Relaxed structures from a DFT study of interstitial H at the P core of the 30° Shockley partial in GaP (F-43m)

They can include metastable forms and reference structures, such as a clean host or a free molecule. Learned potentials proposed many of the starting structures, and made any amorphous part.

The defect in the dipole's cell (Ga288HP288, charge +1), relaxed in r2SCAN:
577
Lattice="20.6184 -18.908 0.9328 19.5518 18.908 -0.8187 0 0 15.4207" pbc="T T T"
P 12.016 9.039 -0.341
Ga 27.625 9.85 -0.272
P 16.533 5.896 -0.172
Ga 25.436 6.692 -0.191
P 18.74 9.037 -0.157
P 25.414 9.044 -0.197
Ga 14.259 9.816 -0.225
P 14.284 12.187 -0.205
P 21.072 2.746 -0.057
Ga 16.59 3.537 -0.105
Ga 23.281 3.539 -0.081
P 23.225 5.895 -0.137
Ga 18.761 6.677 -0.14
Ga 20.967 9.822 -0.15
P 20.974 12.182 -0.121
Ga 16.527 12.966 -0.131
Ga 23.197 12.973 -0.145
P 16.586 15.332 -0.051
P 23.233 15.33 -0.077
Ga 18.834 16.131 -0.023
P 12.377 -0.412 0.141
P 18.977 -0.396 0.073
Ga 14.556 0.388 0.053
Ga 21.189 0.389 0.062
Ga 25.837 -2.756 0.244
Ga 12.455 -2.772 0.26
P 28.168 -6.682 0.394
Ga 10.304 -5.97 0.437
P 30.422 -3.467 0.393
Ga 30.406 -5.867 0.485
P 10.293 -3.646 0.46
P 8.073 -6.719 0.573
Ga 5.9 -2.769 0.7
Ga 32.695 -2.782 0.779
P 5.99 -0.406 0.875
Ga 3.821 0.401 0.908
P 32.959 -0.406 1.097
P 39.618 -0.407 1.064
Ga 37.424 0.405 1.112
P 4.069 2.761 1.153
Ga 6.345 3.518 1.238
P 6.391 5.89 1.325
Ga 33.221 3.646 1.393
Ga 30.98 0.643 1.507
P 33.214 5.978 1.456
Ga 8.645 6.645 1.502
P 10.978 2.686 1.642
P 30.993 2.924 1.591
Ga 28.761 6.736 1.619
P 28.749 9.079 1.636
Ga 10.893 9.841 1.563
Ga 13.198 3.517 1.739
P 13.161 5.885 1.663
P 26.56 5.918 1.732
Ga 15.396 6.672 1.74
P 15.385 9.038 1.716
Ga 24.297 9.823 1.739
P 9.094 -0.558 1.772
P 17.722 2.748 1.844
Ga 26.594 3.566 1.774
P 19.883 5.891 1.796
Ga 22.102 6.678 1.788
P 22.078 9.034 1.775
Ga 17.62 9.819 1.767
P 17.637 12.183 1.797
P 24.296 12.174 1.766
Ga 19.871 12.971 1.816
P 24.405 2.75 1.852
Ga 19.941 3.533 1.856
P 19.922 15.333 1.893
Ga 22.156 16.135 1.876
P 15.635 -0.397 2.02
P 22.344 -0.402 1.991
P 28.994 -0.386 1.981
Ga 11.169 0.34 2.039
Ga 17.846 0.391 1.988
Ga 24.552 0.395 1.967
P 18.013 -16.137 2.107
Ga 20.246 -15.34 2.083
P 20.242 -3.54 2.11
Ga 15.762 -2.753 2.126
Ga 22.464 -2.76 2.119
P 20.302 -12.98 2.159
Ga 15.885 -12.162 2.206
Ga 22.538 -12.196 2.176
P 15.875 -9.813 2.235
P 22.556 -9.832 2.203
Ga 18.098 -9.034 2.197
P 18.073 -6.678 2.182
P 24.787 -6.689 2.226
Ga 20.297 -5.898 2.173
P 13.555 -3.543 2.203
P 26.993 -3.534 2.213
Ga 24.794 -9.058 2.251
Ga 13.606 -5.899 2.25
Ga 27.024 -5.908 2.297
Ga 29.236 -2.755 2.269
P 29.28 -9.876 2.396
Ga 11.416 -9.044 2.355
P 11.395 -6.697 2.375
P 31.529 -6.68 2.449
Ga 9.16 -2.769 2.372
Ga 6.958 -5.945 2.518
Ga 33.78 -5.93 2.645
P 6.974 -3.607 2.585
P 33.825 -3.554 2.719
Ga 36.091 -2.781 2.811
P 2.745 -0.403 2.845
Ga 7.267 0.372 2.802
Ga 0.547 0.403 2.901
P 36.26 -0.407 3.009
Ga 34.091 0.455 3.067
P 7.482 2.722 3.178
P 34.25 2.803 3.305
Ga 32.107 6.737 3.408
Ga 9.763 3.441 3.483
Ga 29.848 3.655 3.546
P 9.773 5.834 3.467
P 29.879 5.983 3.538
P 12.015 9.037 3.517
Ga 12.01 6.653 3.564
Ga 14.255 9.82 3.631
Ga 27.631 9.844 3.578
P 14.351 2.736 3.704
P 27.698 2.786 3.718
P 16.527 5.888 3.683
P 23.227 5.896 3.715
Ga 18.757 6.672 3.716
Ga 25.437 6.695 3.664
P 18.739 9.033 3.698
P 25.416 9.046 3.656
Ga 20.966 9.821 3.705
P 14.276 12.194 3.652
P 20.977 12.181 3.734
Ga 16.52 12.969 3.723
Ga 23.203 12.973 3.709
P 21.074 2.745 3.792
Ga 16.582 3.527 3.752
Ga 23.28 3.54 3.771
P 16.57 15.335 3.803
P 23.245 15.334 3.783
Ga 18.816 16.132 3.829
P 19.003 -0.401 3.907
P 25.663 -0.406 3.926
Ga 14.478 0.382 3.936
Ga 21.207 0.389 3.898
Ga 27.837 0.446 3.881
P 21.337 -16.138 4.003
Ga 23.583 -15.347 4.018
P 16.9 -3.545 4.047
Ga 19.112 -2.757 4.024
P 12.255 -0.416 4.036
Ga 16.932 -15.327 4.05
P 16.969 -12.97 4.122
P 23.645 -12.985 4.105
Ga 19.198 -12.186 4.094
P 19.206 -9.826 4.122
Ga 21.436 -9.046 4.126
P 21.419 -6.685 4.108
Ga 16.954 -5.901 4.109
Ga 23.651 -5.91 4.138
P 23.601 -3.547 4.068
Ga 12.432 -2.765 4.136
Ga 25.831 -2.767 4.109
Ga 25.891 -12.212 4.173
P 12.545 -9.834 4.249
P 25.916 -9.842 4.193
Ga 14.762 -9.04 4.172
P 14.737 -6.689 4.16
Ga 28.159 -9.067 4.299
P 28.165 -6.683 4.253
Ga 10.268 -5.897 4.313
Ga 30.406 -5.879 4.348
P 10.225 -3.531 4.333
P 30.422 -3.48 4.27
P 8.066 -6.719 4.427
Ga 5.924 -2.787 4.548
Ga 32.693 -2.774 4.646
P 6.11 -0.42 4.707
Ga 3.901 0.399 4.773
P 39.559 -0.404 4.908
P 32.933 -0.396 4.968
Ga 37.361 0.409 4.968
P 4.08 2.763 5.009
Ga 6.342 3.539 5.082
P 6.39 5.903 5.18
Ga 33.211 3.641 5.272
P 33.21 5.974 5.322
Ga 8.643 6.653 5.355
Ga 10.893 9.842 5.42
Ga 30.957 0.644 5.454
P 10.939 2.665 5.505
P 30.981 2.926 5.472
P 13.149 5.868 5.52
Ga 28.753 6.736 5.485
P 28.748 9.074 5.487
Ga 13.188 3.495 5.597
P 19.886 5.89 5.649
P 26.553 5.918 5.587
Ga 15.389 6.662 5.594
Ga 22.105 6.675 5.642
P 15.38 9.03 5.568
P 22.078 9.031 5.629
Ga 17.617 9.814 5.62
Ga 24.296 9.815 5.594
P 17.634 12.179 5.646
P 24.289 12.167 5.625
P 17.732 2.746 5.694
P 24.392 2.748 5.707
Ga 19.949 3.532 5.709
Ga 26.578 3.569 5.65
Ga 19.867 12.968 5.667
P 19.913 15.331 5.739
Ga 22.142 16.136 5.722
P 15.689 -0.407 5.829
P 22.316 -0.407 5.843
Ga 17.885 0.391 5.817
Ga 24.512 0.392 5.828
Ga 20.234 -15.339 5.938
P 28.966 -0.394 5.853
P 17.997 -16.136 5.967
P 20.294 -12.979 6.015
Ga 22.531 -12.194 6.031
P 18.071 -6.683 6.038
Ga 20.294 -5.903 6.029
P 13.584 -3.57 6.033
P 20.237 -3.545 5.965
Ga 15.785 -2.764 5.968
Ga 22.456 -2.765 5.975
Ga 11.177 0.349 6.025
Ga 15.881 -12.166 6.067
P 15.873 -9.817 6.092
P 22.551 -9.832 6.059
Ga 24.79 -9.058 6.11
Ga 18.097 -9.038 6.054
P 24.782 -6.691 6.084
Ga 13.622 -5.923 6.094
P 26.984 -3.537 6.076
Ga 29.227 -2.761 6.144
Ga 11.424 -9.078 6.186
P 11.416 -6.74 6.181
Ga 27.019 -5.911 6.158
P 29.279 -9.872 6.253
P 31.528 -6.68 6.311
Ga 6.954 -5.967 6.378
Ga 9.164 -2.892 6.366
Ga 33.776 -5.916 6.505
P 6.951 -3.625 6.46
P 33.813 -3.539 6.59
Ga 36.08 -2.773 6.67
P 2.72 -0.4 6.659
Ga 0.528 0.406 6.718
Ga 7.069 0.399 6.715
P 36.224 -0.401 6.877
Ga 34.034 0.445 7.003
P 7.458 2.731 7.029
P 9.152 -0.602 7.067
P 34.234 2.799 7.181
P 9.766 5.838 7.321
Ga 32.096 6.736 7.276
Ga 9.757 3.45 7.35
Ga 29.846 3.647 7.444
P 29.869 5.981 7.396
Ga 12.009 6.653 7.42
P 12.014 9.036 7.371
Ga 27.624 9.831 7.431
P 16.534 5.894 7.536
Ga 25.434 6.686 7.526
P 25.412 9.037 7.512
Ga 14.256 9.818 7.482
P 14.28 12.19 7.501
P 14.377 2.737 7.554
P 27.688 2.78 7.571
Ga 16.599 3.536 7.602
Ga 23.28 3.536 7.634
P 23.223 5.892 7.572
Ga 18.763 6.675 7.569
P 18.739 9.034 7.552
Ga 20.965 9.818 7.56
P 20.967 12.177 7.589
Ga 16.523 12.967 7.574
Ga 23.189 12.963 7.565
P 16.578 15.331 7.649
P 23.207 15.32 7.635
Ga 27.794 0.434 7.738
P 21.073 2.743 7.65
Ga 18.821 16.133 7.68
P 12.474 -0.449 7.833
P 18.993 -0.401 7.769
P 25.621 -0.406 7.768
Ga 14.631 0.39 7.755
Ga 21.198 0.386 7.761
P 21.332 -16.138 7.853
Ga 16.913 -15.33 7.913
Ga 23.578 -15.344 7.869
P 23.59 -3.551 7.924
P 16.9 -3.547 7.905
Ga 19.112 -2.758 7.882
P 16.963 -12.973 7.982
P 23.642 -12.983 7.957
Ga 19.192 -12.188 7.952
Ga 25.889 -12.214 8.032
P 19.203 -9.829 7.979
Ga 14.758 -9.044 8.031
Ga 21.433 -9.049 7.984
P 14.737 -6.693 8.019
P 21.415 -6.688 7.965
Ga 16.953 -5.903 7.966
Ga 23.645 -5.913 7.996
Ga 12.499 -2.814 7.975
Ga 25.814 -2.763 7.967
P 12.538 -9.831 8.108
P 25.914 -9.843 8.051
P 28.165 -6.683 8.112
Ga 10.322 -6.062 8.147
P 30.424 -3.472 8.133
Ga 28.158 -9.066 8.156
Ga 30.404 -5.866 8.206
P 10.351 -3.751 8.154
P 8.073 -6.739 8.279
Ga 5.866 -2.794 8.403
Ga 32.692 -2.709 8.522
P 5.891 -0.419 8.555
Ga 3.744 0.421 8.637
P 39.593 -0.404 8.749
Ga 37.4 0.406 8.8
P 32.843 -0.35 8.891
P 4.056 2.769 8.868
Ga 6.335 3.528 8.949
P 6.386 5.894 9.041
Ga 33.163 3.624 9.146
P 33.204 5.964 9.183
Ga 8.641 6.648 9.216
P 9.207 -0.611 9.341
P 10.991 2.689 9.335
P 30.952 2.897 9.331
Ga 28.747 6.75 9.336
P 28.745 9.084 9.343
Ga 10.893 9.843 9.274
Ga 13.219 3.521 9.444
P 13.164 5.885 9.371
P 26.555 5.911 9.446
Ga 15.4 6.673 9.448
P 15.385 9.037 9.422
Ga 24.3 9.821 9.449
Ga 26.595 3.557 9.519
P 19.888 5.892 9.506
Ga 22.107 6.677 9.5
P 22.08 9.034 9.484
Ga 17.62 9.819 9.476
P 17.633 12.182 9.503
P 24.296 12.174 9.475
Ga 19.865 12.969 9.525
P 28.88 -0.397 9.647
P 17.734 2.748 9.552
P 24.398 2.748 9.568
Ga 19.951 3.534 9.567
P 19.907 15.33 9.599
Ga 22.135 16.131 9.587
P 15.695 -0.404 9.716
P 22.316 -0.406 9.706
Ga 11.313 0.363 9.686
Ga 17.892 0.393 9.694
Ga 24.513 0.392 9.69
P 18.003 -16.138 9.817
Ga 20.233 -15.339 9.792
P 20.235 -3.545 9.823
Ga 15.794 -2.762 9.832
Ga 22.454 -2.764 9.833
P 20.295 -12.98 9.87
Ga 15.871 -12.17 9.926
Ga 22.53 -12.197 9.888
P 15.872 -9.819 9.95
P 22.549 -9.835 9.915
Ga 18.094 -9.039 9.911
P 18.07 -6.683 9.896
P 24.776 -6.696 9.94
Ga 20.292 -5.903 9.886
P 13.594 -3.571 9.91
P 26.968 -3.546 9.928
Ga 30.93 0.637 9.944
Ga 24.787 -9.061 9.967
Ga 13.627 -5.925 9.957
Ga 27.01 -5.912 10.012
Ga 9.201 -2.909 10.01
Ga 29.193 -2.726 9.976
P 29.279 -9.875 10.109
Ga 11.43 -9.087 10.065
P 11.427 -6.755 10.075
P 31.532 -6.679 10.163
Ga 6.962 -5.955 10.224
P 6.974 -3.605 10.281
Ga 33.783 -5.921 10.352
P 33.836 -3.552 10.426
Ga 7.173 0.37 10.38
Ga 36.102 -2.779 10.52
P 2.688 -0.408 10.553
Ga 0.506 0.407 10.601
P 36.321 -0.417 10.715
Ga 34.14 0.377 10.789
P 7.505 2.693 10.865
P 34.25 2.761 11.018
Ga 32.099 6.742 11.131
Ga 9.793 3.434 11.196
P 9.776 5.827 11.172
P 12.016 9.036 11.225
Ga 29.879 3.713 11.269
P 29.861 6.031 11.254
Ga 12.015 6.654 11.273
Ga 14.258 9.818 11.338
Ga 27.629 9.846 11.289
P 14.368 2.742 11.411
P 27.728 2.765 11.428
P 16.534 5.894 11.392
P 23.228 5.895 11.429
Ga 18.763 6.676 11.425
Ga 25.439 6.694 11.378
P 18.741 9.037 11.407
P 25.416 9.045 11.368
Ga 20.968 9.823 11.415
P 14.28 12.188 11.356
P 20.976 12.183 11.443
Ga 16.523 12.965 11.434
Ga 23.202 12.973 11.418
P 21.076 2.746 11.509
Ga 16.596 3.533 11.459
Ga 23.283 3.538 11.489
P 16.577 15.329 11.513
P 23.243 15.333 11.484
Ga 18.818 16.129 11.543
P 19.006 -0.399 11.636
P 25.612 -0.406 11.644
Ga 14.541 0.389 11.607
Ga 21.209 0.39 11.627
Ga 27.798 0.387 11.586
P 21.328 -16.137 11.711
Ga 23.574 -15.342 11.734
Ga 19.116 -2.756 11.742
P 12.338 -0.426 11.672
Ga 16.908 -15.336 11.762
P 16.966 -12.976 11.835
P 23.641 -12.981 11.817
Ga 19.192 -12.188 11.807
P 19.202 -9.828 11.836
Ga 21.432 -9.048 11.84
P 21.413 -6.688 11.823
Ga 16.957 -5.899 11.825
P 23.588 -3.551 11.783
P 16.905 -3.544 11.768
Ga 12.461 -2.786 11.822
Ga 25.812 -2.76 11.82
Ga 25.89 -12.216 11.893
P 25.917 -9.843 11.906
Ga 14.763 -9.038 11.889
P 14.742 -6.688 11.881
Ga 23.643 -5.912 11.852
P 12.549 -9.831 11.976
Ga 28.161 -9.062 12.011
P 28.171 -6.678 11.961
Ga 10.291 -5.953 11.986
P 10.269 -3.602 11.976
P 30.438 -3.453 11.962
P 8.07 -6.718 12.134
Ga 30.409 -5.85 12.051
Ga 5.916 -2.775 12.251
H 8.935 -0.588 12.303
Ga 32.729 -2.746 12.355
P 6.075 -0.406 12.365
Ga 31.011 0.633 12.444
Ga 3.869 0.398 12.454
P 39.581 -0.409 12.629
P 33.06 -0.414 12.731
Ga 37.397 0.405 12.675
P 4.08 2.757 12.714
Ga 6.358 3.499 12.796
P 6.397 5.876 12.886
Ga 33.194 3.632 12.963
P 33.216 5.971 13.032
P 31 2.88 13.136
Ga 8.647 6.642 13.067
Ga 10.893 9.844 13.127
P 10.983 2.696 13.207
P 13.163 5.888 13.228
Ga 28.749 6.759 13.199
P 28.745 9.095 13.207
Ga 13.214 3.523 13.306
Ga 26.6 3.56 13.335
P 26.557 5.916 13.3
Ga 15.4 6.674 13.304
P 15.386 9.038 13.278
P 22.079 9.034 13.34
Ga 17.622 9.819 13.332
Ga 24.298 9.82 13.305
P 24.292 12.171 13.333
P 17.729 2.749 13.409
P 24.404 2.751 13.424
Ga 19.947 3.534 13.423
P 19.886 5.892 13.362
Ga 22.105 6.678 13.354
P 17.638 12.182 13.36
Ga 19.871 12.971 13.38
Ga 22.154 16.136 13.435
P 29.083 -0.339 13.485
Ga 17.869 0.393 13.539
P 19.921 15.333 13.452
Ga 20.234 -15.338 13.649
P 15.665 -0.398 13.553
P 22.321 -0.403 13.578
Ga 11.286 0.379 13.619
Ga 24.521 0.395 13.558
P 18.004 -16.137 13.67
P 20.297 -12.978 13.726
Ga 22.532 -12.192 13.744
Ga 20.293 -5.899 13.744
P 20.236 -3.541 13.685
Ga 15.776 -2.754 13.682
Ga 22.457 -2.761 13.692
P 9.167 -0.598 13.709
Ga 15.88 -12.163 13.776
P 15.875 -9.813 13.809
P 22.554 -9.829 13.77
Ga 24.793 -9.054 13.82
Ga 18.097 -9.034 13.768
P 18.071 -6.678 13.756
P 24.788 -6.686 13.792
Ga 13.616 -5.908 13.807
P 13.573 -3.553 13.754
P 26.997 -3.526 13.773
Ga 29.228 -2.689 13.807
Ga 11.421 -9.054 13.905
P 11.407 -6.713 13.904
Ga 27.025 -5.898 13.861
P 29.281 -9.879 13.96
P 31.531 -6.677 14.012
Ga 9.185 -2.92 13.977
Ga 6.954 -5.955 14.088
Ga 33.784 -5.933 14.212
P 6.958 -3.614 14.156
P 33.838 -3.564 14.287
Ga 36.1 -2.779 14.384
P 2.739 -0.402 14.372
Ga 0.545 0.404 14.44
Ga 7.151 0.376 14.412
P 36.308 -0.412 14.601
Ga 34.141 0.437 14.64
P 7.491 2.713 14.746
P 34.26 2.793 14.865
P 9.774 5.832 15.03
Ga 32.1 6.755 14.971
Ga 9.781 3.438 15.07
Ga 29.881 3.641 15.059
P 29.882 5.979 15.097
Ga 12.011 6.656 15.13
P 14.368 2.743 15.269
P 27.719 2.787 15.274
Ga 27.893 0.44 15.371
P 25.698 -0.396 15.483
P 21.339 -16.138 15.561
Ga 16.93 -15.328 15.617
Ga 23.587 -15.348 15.581
P 16.886 -3.536 15.623
P 23.608 -3.542 15.635
Ga 19.102 -2.753 15.597
P 16.973 -12.97 15.688
P 23.647 -12.985 15.666
Ga 19.199 -12.185 15.662
Ga 25.897 -12.223 15.738
P 19.21 -9.825 15.69
Ga 14.755 -9.029 15.742
Ga 21.438 -9.044 15.694
P 14.726 -6.677 15.736
P 21.423 -6.683 15.676
Ga 16.945 -5.893 15.68
Ga 23.654 -5.905 15.704
P 12.533 -9.808 15.826
P 25.919 -9.848 15.756
Ga 28.161 -9.067 15.863
